{"compound": "amorphous SiO2", "system": "one CO2 molecule, at one cell's bottleneck, in a ring of 7 Si and 7 O atoms, centred 2.06 Å from the nearest atom of the undisturbed glass, closest contact C to O 2.55 Å", "method": "rev-vdW-DF2 on r²SCAN+rVV10 geometries", "remark": "not checked against measurements; a learned potential made the glass", "barrier to permeation (highest point of the easiest path through the glass, relative to the free gas) [eV]": 0.77, "barrier to diffusion (highest point of the easiest path through the glass, relative to the lowest site) [eV]": 1.14}
{"compound": "organosilica glass (SiCOH) with Si:CH3 = 3:2 (model composition Si27C18O45H54)", "system": "one Ne atom, bottleneck of one cell, d(center–nearest atom) = 2.07 Å in the unperturbed host, guest–host d_min = 2.48 Å for Ne···H", "method": "r²SCAN+rVV10", "remark": "not checked against measurements; the glass is a bond-switching model", "barrier to permeation (highest point of the easiest path through the glass, relative to the free gas) [eV]": -0.04, "barrier to diffusion (highest point of the easiest path through the glass, relative to the lowest site) [eV]": 0.08, "zero-point correction to the barrier to permeation [eV]": 0.01}
{"compound": "borophosphosilicate glass (Si28B6P4O75, B:P:Si = 3:2:14)", "system": "one N2 molecule, bottleneck in one cell, ring of 4 Si + 1 B + 2 P + 7 O, center 1.9 Å from the closest atom of the pristine glass, closest contact d(N–O) = 2.45 Å", "method": "r²SCAN+rVV10", "remark": "not checked against measurements; the glass is a bond-switching model", "barrier to permeation (highest point of the easiest path through the glass, relative to the free gas) [eV]": 1.41, "barrier to diffusion (highest point of the easiest path through the glass, relative to the lowest site) [eV]": 1.69, "zero-point correction to the barrier to permeation [eV]": 0.06}
{"compound": "hydrogenated amorphous silicon carbide (SiC:H) with 42% H (modelled as Si40C44H60)", "system": "one H2O molecule, at one cell's bottleneck, in a ring of 9 Si and 9 C atoms, centred 1.56 Å from the nearest atom of the undisturbed glass, closest contact H to H 1.46 Å", "method": "r²SCAN+rVV10", "remark": "not checked against measurements; the glass is a bond-switching model; a lower path may be missing", "barrier to permeation (highest point of the easiest path through the glass, relative to the free gas) [eV]": 1.05, "barrier to diffusion (highest point of the easiest path through the glass, relative to the lowest site) [eV]": 1.57, "zero-point correction to the barrier to permeation [eV]": 0.10}